Crystal	Case	Method	Remark	⁶⁷Zn C_Q [MHz]	Asymmetry parameter of the nuclear quadrupole interaction
amorphous phase of InGaZnO4 (3 K/ps quench)	Zn atom (bonded to 4 O; 3.82 Å from the defect) at an O vacancy holding two H (charge 0; as two H on metals; the missing O was bonded to 1 In, 1 Ga and 2 Zn; nearest metals Ga at 1.9 Å, Zn at 2.2 Å, In at 2.4 Å, Zn at 2.5 Å and Ga at 3.5 Å)	r2SCAN meta-GGA	such values missed their lab check; a learned potential made the glass; the sign means little, as η is near 1	31.8	0.91